Simulation summary

Formula & System & Theory & Remark & Nearest Cu neighbor distance of the N solute [Å] & Atoms-in-molecules (AIM) charge of the N solute atom [e] & Volume of the Voronoi polyhedron around the N solute [Å³] \\
\hline
N at the coincidence interface of Cu(111) with N-terminated wurtzite AlN(000-1) & most stable site, one solute atom per 0.72 nm², matched at 13:9 surface cells, rotated by 13.9°, AlN strained by -2.2% and -2.2% & r²SCAN & an idealized interface, with no sites tried inside the AlN & 1.90 & -1.18 & 8.1 \\